Calculated properties

monoclinic hafnium oxide, point defect As_O, 3-coordinate O site, mean O–Hf bond length 2.08 Å, spin-only moments 1 μB (charge 0) and 0 μB (charge -1) | DD-r²SCAN (remark: one charge is never the lowest (negative U); such values missed their lab check) | vertical optical emission energy, conduction band to defect, charge 0 before capture: 1.66 eV | vertical optical transition energy for electron ionization at q = -1: 3.58 eV
GaN (space group F-43m), twin lamella three spacings thick on (111), both faces together | HSE06 on r²SCAN geometries | potential energy offset for electrons across the fault, cation-face side minus anion-face side: 0.191 eV
anatase-type TiO2 with Sn occupying 7 of the Ti sites in 8 formula units, single stress-free SQS cell, P-42m, axes as in undistorted anatase, a ≤ b | PBEsol (remark: not checked against measurements) | cell length a: 3.971 angstrom | cell length b: 3.971 angstrom | cell length c: 10.252 angstrom | V per formula unit: 40.41 Å3
gaseous CuH, name: copper monohydride | B2GP-PLYP-D3(BJ)//ωB97X-D3(BJ) (remark: not checked against measurements) | IP_vert: 9.98 eV | adiabatic ionization energy: 9.99 eV | vertical electron affinity: 0.35 eV | adiabatic electron affinity: 0.36 eV | first VDE of the corresponding monoanion: 0.42 eV
Ta on the Al sublattice at the Σ5 (210)[001] symmetric tilt GB of Cu3Au-type Al3Sc, on an Al site at a distance of 1.9 Å from the grain boundary plane, 1 solute atom per 1.12 nm² of boundary | r2SCAN (remark: not checked against measurements) | segregation energy E_seg (zero: solute substituting in bulk Al3Sc, negative: bound): -0.75 eV
wurtzite AlN with 16.7% Yb on the cation sublattice, fully relaxed, one Al40Yb8N48 SQS, uniform switching through the layered hexagonal (P6_3/mmc) structure | r²SCAN+rVV10 (remark: this method missed its lab check; real films switch at far lower fields) | intrinsic coercive field from the maximum slope of the switching path, forward: 25.9 MV/cm | E_c,int from the path's maximum slope, backward direction: 25.6 MV/cm
a-InZnO (In:Zn = 1:3), O atom (bonded to 1 In and 3 Zn; 3.67 Å from the defect) at interstitial H (charge -1; as a hydroxyl; nearest metals In at 2.4 Å, Zn at 2.5 Å, Zn at 2.6 Å, Zn at 2.8 Å and Zn at 2.9 Å) | r2SCAN (remark: not checked against measurements; a learned potential made the glass; it may ionize in a larger cell; metals trap two of the electrons, and in HSE06 such forms are almost never as stable as charge +1; includes a lasting rearrangement of the glass; without the cell's charged background, about 0.2 eV higher per unit of positive charge; with the core hole its sign may differ) | O 1s binding energy shift in the initial-state approximation, relative to the O mean in the pristine film: 0.44 eV | O 1s binding energy shift without final-state effects, relative to the same atom in the absence of the defect: 0.05 eV
reaction MoH((CH3)3CN)2Cl* + H* → Mo((CH3)3CN)2Cl* + H2* on Mo(110) | harmonic transition-state theory on optB88-vdW//rev-vdW-DF2 (remark: the same calculation in rev-vdW-DF2 missed its lab check on barriers; probably too high; only an estimate, as no saddle converged; further bonds break past the saddle) | log₁₀(k_−1/s⁻¹), reverse step, per site with θ = 1 for each reacting adsorbate, T = 300 °C: 12.1
amorphous Si3N4 film surface with NH2 and NH site densities of 4.3 and 4.3 nm⁻², respectively, reaction N-H* + Ru(EtCp)2 → N-Ru(EtCp)* + EtCpH (Ru(EtCp)2 = bis(ethylcyclopentadienyl)ruthenium) at a full inhibitor layer of butyltrihydroxysilane (bound by Si(nBu)(OH)3 + NH2* → SiC4H11O3* + NH3; 3.4 per nm²), less one molecule per cell,, 1.16 nm² supercell | r²SCAN+rVV10 (remark: an unconfirmed saddle; one patch of a glass that a learned potential made; the reference layer relaxed to a lower form; the slab has a lower form) | reacting H-C distance at the transition state: 1.31 angstrom | reacting Ru-N distance at the transition state: 2.24 angstrom | reacting N-H distance at the transition state: 1.40 angstrom | shortest reacting Ru–C distance at the TS (of 5): 2.18 angstrom | reacting Ru-C distance at the transition state, longest of 5: 2.93 angstrom
the gas-phase reaction NbCl5(NCMe) → NbCl5 + MeCN, NCMe: acetonitrile | a collision-limit estimate on CCSD(T)//PBE0-D3(BJ) (remark: not checked against measurements) | log10 of the upper-bound first-order rate constant (s⁻¹) in the high-pressure limit at 200 °C: 9.0 | log10 of the upper-bound first-order rate constant (s⁻¹) in the high-pressure limit at 300 °C: 10.4 | log10 of the upper-bound first-order rate constant (s⁻¹) in the high-pressure limit at 400 °C: 11.3
a 4-atom Ir cluster on bare WC(0001), ending in W, unreacted with the surface | RPBE (remark: the same calculation in r2SCAN+rVV10 missed its lab check; a larger cell may hold a lower, longer shape) | energy of the heaped or upright form less the flat-lying form: 2.81 eV
gaseous TiI3, name: titanium triiodide | binary-encounter-Bethe (BEB) theory on Hartree-Fock orbitals with an ωB97M-V threshold (remark: not checked against measurements; its ionization threshold is unsure; Hartree-Fock's electronic state may differ from DFT's) | peak value of the total electron ionisation cross-section Q_ion: 18.2 Å² | E(σ_max) for electron-impact ionization: 56 eV
CH2NH2* on NiSi(010) (Ni/Si termination, cell with b < a < c) | r²SCAN+rVV10//rev-vdW-DF2 (remark: the same calculation in rev-vdW-DF2 missed its lab check) | formation energy relative to CH4(g), NH3(g) and H2(g): -0.48 eV
free-standing (001) slab of polar orthorhombic (Pca21) ZrO2 with 6 cation layers, polar c axis, 4 H2O adsorbed on each surface per 27 Å² cell, surfaces labeled by the as-cut polarization | r²SCAN on r²SCAN+rVV10 geometries (remark: not checked against measurements; the film left that phase as it relaxed, and what it became depends on the search) | surface excess energy per unit area relative to the parent crystal and gaseous H2O at 0 K, averaged over both sides: -0.984 J/m^2 | formation energy relative to monoclinic P21/c bulk and gas-phase H2O at 0 K: -223.2 meV per cation
dissociative ionization of gaseous ZrH2Cl2 into ZrHCl2 + H⁺ + 2 e⁻ by electron impact | ωB97M-V//ωB97X-D3(BJ) (remark: not checked against measurements) | thermochemical threshold at 0 K: 16.44 eV
an isolated pair of neutral Cl and Ga atoms, lowest electronic state found, head-on collision, by centre-of-mass energy | scalar-relativistic ωB97M-V (remark: not checked against measurements) | distance of closest approach r_0 at E = 1 eV: 1.599 angstrom | distance of closest approach r_0 at E = 3 eV: 1.541 angstrom | distance of closest approach r_0 at E = 10 eV: 1.408 angstrom | distance of closest approach r_0 at E = 30 eV: 1.213 angstrom | distance of closest approach r_0 at E = 100 eV: 0.942 angstrom | distance of closest approach r_0 at E = 300 eV: 0.710 angstrom